At the r2SCAN+rVV10 level, trigonal F6 Ni1 Ti1 (P-31m, no. 162) (remark: the magnetic order is undecided) shows a largest atom-resolved magnetic moment of 1.71 μ_B, a magnetisation μ_0M of 0.24 T and a magnetic energy difference ΔE = E_other − E_FM (lowest-energy other order) of 0.0 meV per magnetic atom.

At the PBEsol level, rhombohedral Fe15 Nb8 Ru1 (R-3m, no. 166) (remark: the magnetic order is undecided) shows a largest atom-resolved magnetic moment of 1.39 μ_B, a magnetisation μ_0M of 0.00 T, an absolute DOS spin polarization at E_F of 0.00 % and a magnetic energy difference ΔE = E_other − E_FM (lowest-energy other order) of -4 meV per magnetic atom.

At the r2SCAN level, V3Rh2 (I4/mmm) shows a largest atom-resolved magnetic moment of 1.26 μ_B, a magnetisation μ_0M of 0.00 T, an absolute DOS spin polarization at E_F of 0.00 % and a magnetic energy difference ΔE = E_other − E_FM (lowest-energy other order) of -67 meV per magnetic atom.

At the r2SCAN+rVV10 level, monoclinic Bi1 Fe1 Ni2 (C2/m, no. 12) shows a largest atom-resolved magnetic moment of 3.17 μ_B, a magnetisation μ_0M of 0.74 T, an absolute DOS spin polarization at E_F of 41 % and a magnetic energy difference ΔE = E_other − E_FM (lowest-energy other order) of 16 meV per magnetic atom.

According to r2SCAN+U+rVV10, trirutile-type lithium hexafluoromolybdate(IV) (remark: the magnetic order is undecided) has a largest atom-resolved magnetic moment of 1.10 μ_B, a magnetisation μ_0M of 0.24 T and a magnetic energy difference ΔE = E_other − E_FM (lowest-energy other order) of 0.0 meV per magnetic atom.

According to r2SCAN, monoclinic B3 Ni2 Pd16 (C2/m, no. 12) (remark: the magnetic order is undecided) has a largest atom-resolved magnetic moment of 0.67 μ_B, a magnetisation μ_0M of 0.06 T, an absolute DOS spin polarization at E_F of 25 % and a magnetic energy difference ΔE = E_other − E_FM (lowest-energy other order) of 0.0 meV per magnetic atom.

At the r2SCAN level, tetragonal Cr1 Nb2 O3 (P4/mmm, no. 123) shows a largest atom-resolved magnetic moment of 2.06 μ_B, a magnetisation μ_0M of 0.00 T, an absolute DOS spin polarization at E_F of 0.00 % and a magnetic energy difference ΔE = E_other − E_FM (lowest-energy other order) of -30 meV per magnetic atom.

According to HSE06+D3, monoclinic manganese(III) fluoride (MnF3) (C2/c, no. 15) (remark: the magnetic order is undecided) has a largest atom-resolved magnetic moment of 3.25 μ_B, a magnetisation μ_0M of 0.00 T and a magnetic energy difference ΔE = E_other − E_FM (lowest-energy other order) of -1 meV per magnetic atom. When it is measured, the ordered moment is 4 μB (monoclinic, for Mn, neutron diffraction).